Q: What does DFT-r2SCAN give for an As dangling bond (backed by one As, one Ga and one In) with added OH near the interface of Al2O3 on As-terminated In0.5Ga0.5As(001) (1.3 Å into the In0.5Ga0.5As from interface 2, the lower As-terminated (001) face of In0.5Ga0.5As against Al2O3) (remark: one site in one model; a metastable level in HSE06; a lower structure may be missing; the passivant also bonds to other atoms; the passivant doesn't stay bonded at the defect; the defect moves or rebonds away from this site; its depth differs with its charge; the same calculation in HSE06 missed its lab check)?
A: The transition level above valence band of In0.5Ga0.5As (0/-1) is 0.17 eV.

Q: What does TASK give for V_In near the In0.5Ga0.5As/InP(001) interface, with the In0.5Ga0.5As pseudomorphic (distance from interface 1 into In0.5Ga0.5As = 8.1 Å, 4 bonds to As) (remark: one site in one model; a metastable level in HSE06; the defect moves or rebonds away from this site; not converged with the cell's size; the same calculation in HSE06 missed its lab check)?
A: The transition level above valence band of In0.5Ga0.5As (+1/0) is 0.72 eV.